Computed values

Crystal; Symmetry; Functional; Result; observed
CrTaO4; Cmmm; r2SCAN+U; "me* along b 0.43 m_e; electron m* (∥ c) 0.73 m_e; electron effective mass along a 6.6 m_e"; -
Sc8Ge3Se4S; R-3m; DFT (r2SCAN); "ε1 at 633 nm 5.8; optical dielectric constant (imaginary part, 633 nm) 13"; -
SrLaAuTe2Se; Cmcm; r2SCAN+rVV10 shifted to the HSE06 gap; "calculated E_onset − Eg 0.24 eV; threshold energy for direct absorption of 10 per micrometer 2.49 eV; direct optical absorption coefficient α at λ = 589 nm 3.1 per μm; ideal solar cell efficiency η (thickness L = 0.5 μm, direct absorption) 25.2 %"; -
Zr5FeSn3; P6_3/mcm; DFT (r2SCAN); "Sn 5p electron count per atom (filled states) 3.0; barycentre of the filled part of the Sn 5p band referenced to the Fermi energy -2.59 eV"; -
SrCu2Ge2; I4/mmm; DFT (r2SCAN); "imaginary part of the interband dielectric function at 3 eV 14; imaginary part of the interband dielectric function at 5 eV 8.3"; -
CdCl2-type nickel diiodide; -; r2SCAN+U+rVV10; "first-order pressure coefficient of the electronic gap -52.7 meV/GPa; calculated bandgap volume deformation potential αV 1.08 eV; calculated change in the smallest direct energy gap per unit volumetric strain 0.25 eV; slope of ln(magnetic moment) vs. ln(volume) 0.10; bulk modulus 20.5 GPa"; pressure slope of the gap -62 meV/GPa (single crystal, 298 K, charge-transfer gap, linear fit under pressure, near-IR absorption edge), bulk modulus 27.7 GPa (300 K, Birch-Murnaghan fit, high-pressure X-ray diffraction)
Ag2Al2SnS6; C2/m; DFT (r2SCAN); "energy above the ground-state hull 69 meV per atom; atomization energy per atom 3.81 eV per atom; ρ 3.98 g/cm³; formation energy per atom including spin-orbit coupling -0.726 eV per atom"; -
Ti4Ga3; P63/m; DFT (r2SCAN); "EFG Vzz (Ga) -4.51 ×10²¹ V/m²; EFG asymmetry (Ga) 0.98; unsigned quadrupole coupling constant (QCC) of Ga 18.6 MHz; position of the highest-frequency peak in the gallium NQR spectrum 10.7 MHz"; -